According to PET-MAD-S 1.6 (machine-learned potential), NbAuIn (P6<sub>3</sub>/mmc) (in the unit cell of NbAuAl) has a shear modulus (Hill average) of 82.38 GPa, a Young's modulus (Hill average) of 219.7 GPa, an elastic constant C11 of 380.0 GPa, an elastic constant C12 of 216.3 GPa, an elastic constant C13 of 130.7 GPa and an elastic constant C33 of 303.4 GPa.
According to DFT-LDA, GaBiSe<sub>2</sub> (R-3m) has a volume of 25.2 Å³ per atom.
At the DFT (PBEsol) level, LaHfNO<sub>2</sub> (Pmma) (under 7.5 GPa) shows a volume of 13.3 Å³ per atom.
According to DFT (PBEsol), VPd (P4/mmm) has an elastic constant C33 of 358.8 GPa, an elastic constant C44 of 136.0 GPa, a highest zone-centre vibration of the computed cell of 255.8 cm⁻¹, a Poisson's ratio (Hill average) of 0.294, a longitudinal speed of sound in a polycrystal of 6.159 km/s and a transverse speed of sound in a polycrystal of 3.327 km/s.
At the DFT (PBEsol) level, ordered Ge<sub>0.5</sub>Sn<sub>0.5</sub>S<sub>0.75</sub>Te<sub>0.25</sub> (Cm) shows a volume of 23.4 Å³ per atom.
At the optPBE-vdW level, Cu<sub>3</sub>Co<sub>4</sub>Si (I4/mmm) shows a volume of 11.2 Å³ per atom.
At the HSE06 hybrid DFT level, NiCo<sub>6</sub>In (P4/mmm) (in the unit cell of NiCo<sub>6</sub>Al) shows a density of states within about 0.2 eV of the Fermi level of 0.268 states/eV per atom, a spin polarisation near the Fermi level of -31.98 % and a largest spin moment on one atom of 2.057 μB.
According to PET-OMat-S (machine-learned potential), ordered HfIrCoIn<sub>0.5</sub>Ga<sub>0.5</sub> (P-4m2) (P-4m2-type order, 67% pairs of dissimilar atoms) has an energy relative to the P-4m2 order with 100% unlike pairs of 55.57 meV/atom.
At the HSE06+D3 level, CdI2-type SiS<sub>2</sub> (under +6.75% shear between [0001] and [11-20]) shows a computed band gap of 2.18 eV.
At the r2SCAN+D3(BJ) level, AlSBr (P2<sub>1</sub>/m) shows a formation energy of -1.37 eV per atom.
According to rev-vdW-DF2, TaNbPdSe<sub>6</sub> (Cm) has a computed band gap of 0.00 eV.
According to PET-OMat-S (machine-learned potential), Pb4GeS2Se3 (R-3m) has a bulk modulus of 48 GPa.